Computed values

Within HSE12s, cubic Ra2TlTaO6(110) (Fm-3m, #225) (t_film = 9.0 Å) (remark: doubtful: it includes the strain energy of another functional's geometry) is found to have a surface energy of 1.11 J/m2. monoclinic KLiZnO2(100) (C2/m, #12) (t_film = 9.3 Å) was studied in hybrid DFT (HSE06), where its surface energy equals 0.58 J/m2.